Computed values

In the lab, Ir (Fm-3m) shows a bulk modulus of 370 GPa (fcc). fcc iridium was studied in PBE, where its bulk elastic modulus equals 352 GPa.
In the lab, GaAs (F-43m) shows a bulk modulus of 76 GPa (polycrystal, 298 K). Within GFN1-xTB (tight binding), rock-salt gallium arsenide is found to have a bulk elastic modulus of 68 GPa.
TaGe [Fm-3m] was studied in optB86b-vdW, where its bulk elastic modulus equals 158 GPa.
Within PBEsol, ordered Mg0.25Cd0.5Zn0.25Se [R3m] is found to have a bulk elastic modulus of 53 GPa.